Computed values

Task: estimate the r2SCAN+rVV10 result for rock salt LuBi.
Answer: bulk modulus B<sub>0</sub> 63 GPa

Q: What does r2SCAN meta-GGA give for Fe<sub>8</sub>Ga (space group R-3, no. 148)?
A: The hyperbolic window width ΔE is 0.00 eV, the CIELAB chroma C*<sub>ab</sub> is 6, the L* colour parameter is 78.6, the a* (+ red, − green) is -1, the CIELAB b* is 6 and the lowest principal plasma energy is 5.56 eV.

Task: estimate the r2SCAN meta-GGA result for W<sub>3</sub>P (space group I-42m, no. 121).
Answer: cell volume per atom 14.5 A^3/atom

Q: What does r2SCAN+rVV10 give for Nb<sub>4</sub>H<sub>3</sub>Se<sub>2</sub>S<sub>6</sub> (space group P6<sub>3</sub>/mmc, no. 194)?
A: The a-axis plasma frequency is 0.89 eV, the ħω_p,b is 0.89 eV, the ω<sub>p</sub> (E ∥ c) is 0.93 eV and the highest Drude plasma frequency along any direction is 0.93 eV.

Task: estimate the r2SCAN meta-GGA result for Ca3Ir4Ge4 (space group I-43m).
Answer: theoretical density 8.99 g/cm³, energy relative to the most stable decomposition products -1 meV/atom, E<sub>coh</sub> 5.32 eV per atom and DOS at the Fermi level 0.59 per eV per atom

Q: What does perturbation theory (r2SCAN) give for CaCu<sub>2</sub>S<sub>2</sub> (space group P-3m1, no. 164)?
A: The AMSET input high-frequency relative permittivity is 7.4.

Task: estimate the r2SCANh result for LiSO<sub>3</sub>Cl (space group C2/m, no. 12).
Answer: static k value 3.6

Q: What does Boltzmann equation in the hybrid HSE06 give for ZnInGaO<sub>4</sub> (space group R3m, no. 160) (temperature: 300)?
A: The average κ<sub>L</sub> at 300 K (HSE06, BTE) is 22.73 W/(m·K), the lattice contribution to the thermal conductivity at 300 K, minimized over direction (Boltzmann equation, HSE06 hybrid functional) is 17.53 W/(m·K), the ratio of largest to smallest principal lattice thermal conductivity at 300 K from the phonon Boltzmann equation at the HSE06 level is 1.44, the mean relative phonon linewidth at 300 K (BTE, HSE06) is 1.43 % and the proportion of lattice thermal conductivity due to interband phonon tunnelling at 300 K (Boltzmann transport, HSE06) is 1.01 %.

Q: What does r2SCAN meta-GGA give for GaAlSeS<sub>2</sub> (space group Cc, no. 9)?
A: The cell volume per atom is 23.0 A^3/atom.

Q: What does r2SCAN meta-GGA give for CuAl<sub>3</sub>P<sub>2</sub>Te<sub>2</sub> (space group P-4m2, no. 115)?
A: The cell volume per atom is 23.7 A^3/atom.

Q: What does r2SCAN meta-GGA give for Ag2BeGeO4 (space group Pc)?
A: The enthalpy of formation is -1.47 eV per atom.

Q: What does r2SCAN meta-GGA give for LaCoN3 (space group P21/c)?
A: The enthalpy of formation is -0.47 eV per atom.